Computed values

compound, symmetry, system, functional, remark, result, measured
Si, R-3m, "substitutional antimony dopant, doped at 1 in 32, biaxially strained by -2.4% in the (111) plane", DFT-PBEsol, -, calculated gap between the highest occupied and lowest unoccupied levels 0.000 eV, -
hcp Cd, -, "(10-10) surface, 7.6 Å slab", DFT-PBEsol, doubtful, γ_surf 0.54 J/m², Cd (phase not stated): mean surface energy = 0.67 J/m² (573 K)
Sb3TeSe2, P-3m1, "sulfur-on-tellurium substitution, 1/8 substitution", PBE+D3(BJ), -, substitution energy E_sub -0.18 eV, -
1T-HfS2, P-3m1, "two-dimensional structure, 1-layer slab", DFT-PBEsol, doubtful: it includes the strain energy of another functional's geometry, heat of formation -1.67 eV/atom, -